When the gas-phase reaction AsH2(OiPr) → AsH2 + OiPr is calculated with PBE0-D3(BJ), the r(As-O), leaving ligand, reactant geometry is 1.781 Å, the total Wiberg-Mayer bond index to the leaving ligand is 0.85, the inverse compliance constant of the breaking bond is 357 N/m, the total Bader charge of the departing ligand in the reactant complex is -0.59 e and the non-ZPE-corrected dissociation energy to fragments in their unrelaxed geometries is 287 kJ/mol.
We ran PBE0-D3(BJ) on the gas-phase reaction AsCl2(OiPr) → AsCl2 + OiPr and found that its r(As-O), leaving ligand, reactant geometry is 1.736 Å, its total Wiberg-Mayer bond index to the leaving ligand is 0.92, its inverse compliance constant of the breaking bond is 402 N/m, its total Bader charge of the departing ligand in the reactant complex is -0.54 e and its non-ZPE-corrected dissociation energy to fragments in their unrelaxed geometries is 325 kJ/mol.